DFT results

crystal & case & method & remark & equilibrium trap charge state with E_F at E_v of a-Si₃N₄ [e] & stable charge q with the Fermi energy at the amorphous Si₃N₄ conduction-band edge [e] \\
\hline
N vacancy in the near-interface region of a SiO₂/Si₃N₄ heterostructure & at a depth of 2.4 Å in amorphous Si₃N₄ from interface 2, 3-fold coordinated by Si & HISS & one site in one model; shallow levels aren't counted & 1 & -1 \\